DFT results

We ran PBE on Sr3Li (Fm-3m) (remark: doubtful: it includes the strain energy of another functional's geometry) and found that its mixing enthalpy (reference states: Sr and Li, both in space group Im-3m) is 75.70 meV/atom.